Q: What does a test of r2SCAN's magnetic order (no splitting calculated) give for MnNbO4 (No. 109)?
A: The mean AM spin splitting at the HSE06 level is 0.000 eV.

Q: What does a test of r2SCAN+U's magnetic order (no splitting calculated) give for Cd2Ga3CrO8 (No. 166)?
A: The mean AM spin splitting at the HSE06 level is 0.000 eV.